Simulation summary

InBAs2 (No. 156), neutral O interstitial, 36-atom simulation cell by DFT-LDA -> electronic DOS in a window of about ±0.4 eV centered on the Fermi energy 0.178 states/eV per atom
(110) BC8 elemental silicon surface, film thickness: 9.3 Å, termination: H by DFT (r2SCAN) -> EA 3.9 eV
NbWS2Se2 (P-6m2) by r²SCAN+rVV10 (remark: doubtful) -> electronic DOS in a window of about ±0.4 eV centered on the Fermi energy 0.403 states/eV per atom
BaCdAlSi2 (P3m1), neutral Si vacancy (next to 1 Al and 3 Cd), 30-atom cell by DFT (PBE) (remark: doubtful) -> electronic DOS in a window of about ±0.4 eV centered on the Fermi energy 0.406 states/eV per atom
(001) face-centered cubic cobalt metal surface, 7.0 Å thin film by PET-OMat-S (machine-learned potential) -> γ_surf 2.6 J/m²; vs lab value: Co (Fm-3m): mean surface energy = 2.282 J/m² (high temperature, near melting point)
SnO (Pmn21), sheet, 2 layers by PBE+D3(BJ) -> EA 3.1 eV; vs lab value: SnO (P4/nmm): electron affinity = 3.8 eV (printed film about 4 nm thick, UPS)
ordered CdSe0.5Te0.5 (No. 156) by DFT (PBEsol) -> unit-cell parameter a 4.448 Å, lattice constant c 7.279 Å, theoretical density 5.745 g/cm3, mean nearest-neighbour (NN) spacing 2.683 Å, minimum distance between any two atoms 2.637 Å
CuInPI (R3m), (11-20) surface, 6.2 Å film by HSE06+D4 -> EA 4.0 eV
CoCu2 (Fm-3m), (110) surface, 7.8 Å film by DFT (PBE) -> mean nearest-neighbour (NN) spacing 2.399 Å, slab thickness between the outermost nuclei 6.266 Å, minimum distance between any two atoms 2.396 Å
bcc Fe (Im-3m), (111) surface, 7.2 Å film by DFT (PBEsol) -> mean nearest-neighbour (NN) spacing 2.350 Å, slab thickness between the outermost nuclei 6.235 Å, minimum distance between any two atoms 2.324 Å
TiSn3S7Se, sheet by DFT (r2SCAN) -> EA 6.0 eV
Hg3PbS4 (No. 221) by SCAN (remark: doubtful: it includes the strain energy of another functional's geometry) -> mixing energy relative to PbS and HgS in the Fm-3m structure 14.29 meV per atom